Calculated properties

Calculations on a bilayer of α-In2Se3 (fourfold side down) on α-In2Se3 (fourfold side up) in AcBbA BcCaB stacking (under a vertical pressure of 4 GPa, sites lettered from the bottom, anions in capitals) with r2SCAN+rVV10 (remark: not checked against measurements; a layer's own planes slip at some shifts, so it may keep its form only by symmetry) yield a van der Waals gap (distance between facing atomic planes) of 2.665 Å, a potential step (top vacuum minus bottom vacuum) of -5.3 mV, a wavenumber of the rigid-layer shear mode of 21.2 cm^-1, a LB mode frequency (rigid-layer approximation) of 37.3 cm^-1, a mean on-site electrostatic potential of the top layer with respect to that of the bottom layer of -4.2 mV and a sheet density of electrons donated by the lower layer to the upper layer of 0.85 ×10¹² cm⁻².